Calculated properties

Q: What does PET-OMAD-S (machine-learned potential) give for the (110) face of tetragonal ordered PbS$_{0.5}$Se$_{0.5}$ (P4/mmm) (12.0 Å thick)?
A: The E$_{surf}$ is 0.20 J/m2.

Q: What does r2SCAN+rVV10 give for the (001) face of cubic AlN (aluminium nitride) (Fm$\bar{3}$m) (18.2 Å thick)?
A: The E$_{surf}$ is 1.82 J/m2.

Q: What does DFT-PBEsol give for the (100) surface of Y2O2Te (I4/mmm) (5.8 Å film)?
A: The E$_{surf}$ is 1.38 J/m2.

Task: estimate the DFT-r2SCAN result for the (100) face of tetragonal KNa$_2$AsO$_4$ (I$\bar{4}$2m) (14.3 Å thick).
Answer: E$_{surf}$ 0.60 J/m2

Q: What does EAM (force field) give for the (010) face of orthorhombic Fe$_3$Ni (Cmmm) (7.8 Å thick)?
A: The E$_{surf}$ is 1.61 J/m2.

Q: What does DFT (LDA) give for the (111) surface of Au (Fm-3m) (11.7 Å film)?
A: The E$_{surf}$ is 1.14 J/m2.
In experiments on Au (fcc, Fm-3m), the mean surface energy is 1.4 J/m² (solid surface tension).

Task: estimate the DFT-PBEsol result for the (010) face of orthorhombic ordered WGe$_{0.5}$Si$_{1.5}$ (Amm2) (4.6 Å thick).
Answer: E$_{surf}$ 2.29 J/m2

Q: What does DFT-r2SCAN give for the (010) surface of Ti2SiGe (C2/m) (3.7 Å film)?
A: The E$_{surf}$ is 1.68 J/m2.

Q: What does DFT-PBEsol give for the (110) face of tetragonal Fe$_3$Co$_2$Al (P4/mmm) (3.9 Å thick)?
A: The E$_{surf}$ is 2.34 J/m2.

Task: estimate the SevenNet-0 (machine-learned potential) result for the (10$\bar{1}$0) face of trigonal Ti$_3$CN$_2$ (P$\bar{3}$m1) (10.5 Å thick).
Answer: E$_{surf}$ 2.74 J/m2

Task: estimate the SevenNet-0 (machine-learned potential) result for the (11$\bar{2}$0) face of hexagonal KCaCO$_3$F (P$\bar{6}$m2) (12.9 Å thick).
Answer: E$_{surf}$ 0.45 J/m2

Q: What does rSCAN give for the (100) face of orthorhombic HfSnO$_4$ (Cmmm) (13.4 Å thick) (remark: doubtful: it includes the strain energy of another functional's geometry)?
A: The E$_{surf}$ is 1.21 J/m2.

Task: estimate the DFT-PBE result for the (010) face of monoclinic Ba$_2$LaTaO$_6$ (C2/m) (9.2 Å thick).
Answer: E$_{surf}$ 1.09 J/m2

Task: estimate the r2SCAN+D3(BJ)-ATM result for the (11$\bar{2}$0) face of rhombohedral In$_4$AlN$_2$Sb$_3$ (R3m) (4.1 Å thick) (remark: doubtful: it includes the strain energy of another functional's geometry).
Answer: E$_{surf}$ 0.28 J/m2

Q: What does DFT (LDA) give for the (001) face of β-TaNO (10.1 Å thick)?
A: The E$_{surf}$ is 2.15 J/m2.

Task: estimate the DFT-r2SCAN result for the (10$\bar{1}$0) face of rhombohedral Zr$_2$CN (R$\bar{3}$m) (5.6 Å thick) (remark: doubtful: it includes the strain energy of another functional's geometry).
Answer: E$_{surf}$ 3.38 J/m2